First-principles data

With rev-vdW-DF2, we obtain for N(CH3)2(ads) on IrAl(110) with Al/Ir termination a shortest bond from adsorbate N to surface Al of 1.98 Å, a shortest bond from adsorbate N to surface Ir of 2.24 Å, a longest C-H bond length within the adsorbate of 1.11 Å and a longest C-N bond length within the adsorbate of 1.48 Å.

With PBEsol ΔSCF on r2SCAN+rVV10 geometries, we obtain for a surface Mo atom (bonded to 10 Mo, and to 2 C and Co of the adsorbate; 0.2 Å above the adsorbate-free surface's top heavy atom) beside intact adsorbed CoCp2 on bare Mo(110) (coverage 0.89 per nm²) (remark: its lab check passed, but had no case like this; partly dissociated, with a bond stretched by over 18%) a core-level Mo 3d5/2 binding energy (from the Fermi level, calibrated to one measured line) of 227.81 eV and a core-level Mo 3d5/2 binding-energy shift (relative to the substrate's own line) of -0.08 eV.

With RPBE//rev-vdW-DF2, we obtain for CF2O(ads) → CF2(ads) + O(ads) on the Rh(211) surface an activation barrier from the adsorbed reactant of 0.85 eV and an energy of the transition state relative to the gas-phase reactant of 0.81 eV.

With rev-vdW-DF2//r2SCAN+rVV10, we obtain for the reaction MoO2Cl2 → MoO2Cl* + Cl* at a full inhibitor layer of acetylacetone (enol) (bound by Hacac + OH* → C5H7O2* + H2O; 3.3 per nm²) on amorphous HfO2 with 6.7 OH/nm² (simulation cell cross-section 1.19 nm²) (remark: not checked against measurements; from a constrained structure, not a true saddle; one patch of a glass that a learned potential made; the top may be a constrained point on the way into the layer) a transition-state energy (relative to the separated reactants) of 0.48 eV and a shift of the transition-state energy by the inhibitor (inhibited less uninhibited surface, each at its best site) of 1.83 eV.

With r²SCAN, we obtain for V_O with added N near the a-HfO2/a-InGa3Zn2O8 interface (a-HfO2 side of interface 1, d = 5.8 Å) (remark: one site in one model; includes a wider rearrangement of the stack; the same calculation in HSE06 missed its lab check) a transition level above valence band of amorphous InGa3Zn2O8 (+4/+2) of 1.41 eV.

With r2SCAN on r2SCAN+rVV10 geometries, we obtain for a surface O atom (bonded to H and Si, and to Al of the adsorbate; donating an H bond to O; 0.1 Å below the adsorbate-free surface's top heavy atom) beside intact adsorbed AlMeCl2 on amorphous SiO2 with 4.1 OH groups/nm² (0.69 nm⁻² coverage) (remark: one small patch, and a learned potential made the glass; the surface is metastable, as it has a lower form) a Bader charge of O (ground state) of -1.58 e and a Bader charge of O (with the core hole, counting its charge) of -0.92 e.

Calculations on the cleavage of the Si-N bond in SiF3-NHSiH3 (Si3N4 cluster model) by aqueous HF in the presence of HCl (associative mechanism, 3 additional explicit waters, preformed etchant complex at 1 mol/L) with LC-ωPBE-D3(BJ)/SMD//B3LYP-D4 (remark: this method missed its lab check; ωB97M-V's Si-N barriers are far below those from measured etch rates) yield a Gibbs energy barrier at 25 °C (largest rise from the reactants or any minimum reached first) of 65.8 kJ/mol and a log10 of the Eyring rate per bond in s⁻¹ (25 °C, 1 mol/L of preassociated etchant) of 1.3.

Calculations on the etch step (*Ge)2(*GeBr)GeBr + HBr(g) → (*Ge)2GeBr2 + *GeHBr (HBr breaking the Ge-Ge dimer bond) on Ge(100)-(2×1), with one Br on each dimer atom (1.28 nm² cell) with r2SCAN+rVV10 yield a Ge-Br distance at the transition state (a bond that the reaction forms) of 2.74 Å, a Ge-H distance at the transition state (a bond that the reaction forms) of 1.85 Å, a Br-H distance at the transition state (a bond that the reaction breaks) of 1.62 Å, a Ge-Ge distance at the transition state (a bond that the reaction breaks) of 3.01 Å and a lower bound on the transition state's imaginary frequency of 552 cm-1.

With GGA-PBEsol, we obtain for V_O in TiN(001)/m-HfO2(010)/TiN(001) with 7.5 additional O/nm² (1.6 Å from the outermost atomic plane of the electrode at interface 1, coordinated by 1 Hf and 1 Ti, 9.4×10¹³ cm⁻²) (remark: one site in one model; only metastable here; not checked against measurements) a formation energy at the electrode's Fermi level (against O2 molecules) of 3.34 eV, a scavenging energy to move this site's O into the electrode (negative if favourable) (on an inner site of the electrode's N, which is pushed towards the interface or into it) of 2.49 eV, a scavenging energy to move this site's O into the electrode (negative if favourable) (in a vacancy of N that the electrode already has) of -1.45 eV and an energy to move this site's O to the nearer interface (negative if favourable) of 0.98 eV.

Calculations on the gas-phase reaction e + W(O)H2 → W(O)H + H⁺ + 2e with ωB97M-V//ωB97X-D3(BJ) (remark: not checked against measurements) yield a thermochemical threshold energy at 0 K of 16.80 eV.

Calculations on a Mo interstitial in Mo5Si3 (pentamolybdenum trisilicide) [I4/mcm, No. 140] with RPBE + transition-state theory with r2SCAN vibrations (remark: the same calculation in r2SCAN missed its lab check on diffusion in compounds; its lowest form is Mo on Si's site plus Si interstitial) yield a log10 of the defect's own diffusion coefficient in cm²/s at 300 °C (in the basal plane) of -13.0.

Calculations on the gas-phase dissociative electron attachment e⁻ + InMe2(iPr) → InMe(iPr) + CH3⁻ with CCSD(T)//ωB97X-D3(BJ) (remark: not checked against measurements) yield a thermochemical threshold energy at 0 K of 2.62 eV.

Calculations on the reaction [CH3O3S]* + Ru(tmm)(CO)3 → [CH3O3S]Ru(tmm)(CO)2* + CO (Ru(tmm)(CO)3 = tricarbonyl(trimethylenemethane)ruthenium) at a full inhibitor layer of methanesulfonic acid (bound by MeSO3H → CH3SO3* + ½ H2; 5.4 per nm²) on clean Cu(111) (1.48 nm² supercell, gas pressure 10 Pa) with transition-state theory on optB88-vdW//r2SCAN+rVV10 (remark: not checked against measurements; an unconfirmed saddle; the reference layer relaxed to a lower form; with estimated vibrations) yield a log10 of the net rate per site in s⁻¹, ignoring competing reactions (150 °C) of -15.4, a log10 of the net rate per site in s⁻¹, ignoring competing reactions (250 °C) of -12.6 and a log10 of the net rate per site in s⁻¹, ignoring competing reactions (350 °C) of -10.7.

With HSE, we obtain for a vacancy of S beside a vacancy of S across the layer in free-standing monolayer 1T-SnS2 (remark: depends on the cell's size; not checked against measurements) a formation energy when neutral (from α-S) of 2.42 eV, a formation energy when neutral (Sn-rich) of 1.06 eV and a formation energy when neutral (S-rich) of 2.42 eV.

Calculations on P on Al's site in α-Al2O3 [R-3c] (neutral, 1e20 defects/cm³) with HSE06 (partly with r2SCAN force constants) + T-matrix and Boltzmann transport (remark: the same calculation in r2SCAN missed its lab check) yield a mean phonon-defect scattering rate (2 THz) of 0.57 ns⁻¹, a mean phonon-defect scattering rate (3 THz) of 3.4 ns⁻¹, a mean phonon-defect scattering rate (4 THz) of 14 ns⁻¹, a mean phonon-defect scattering rate (6 THz) of 170 ns⁻¹, a mean phonon-defect scattering rate (8 THz) of 160 ns⁻¹ and a mean phonon-defect scattering rate (12 THz) of 150 ns⁻¹.

Calculations on the reaction [C5H5N]H* + Hf(NMe2)4 → [C5H5N]Hf(NMe2)3* + HNMe2 (Hf(NMe2)4 = tetrakis(dimethylamido)hafnium) at a full inhibitor layer of pyridine (bound by pyridine + H* → C5H6N*; 1.4 per nm²) on amorphous TiO2 with 4.1 OH/nm² (1.46 nm² supercell, gas pressure 10 Pa) with transition-state theory on optB88-vdW//r2SCAN+rVV10 (remark: not checked against measurements; a lower path may exist; from a constrained structure, not a true saddle; one patch of a glass that a learned potential made; the reference layer relaxed to a lower form; the top may be a constrained point on the way into the layer; with estimated vibrations) yield a log10 of the net rate per site in s⁻¹, ignoring competing reactions (150 °C) of 2.4, a log10 of the net rate per site in s⁻¹, ignoring competing reactions (250 °C) of 3.5 and a log10 of the net rate per site in s⁻¹, ignoring competing reactions (350 °C) of 2.6.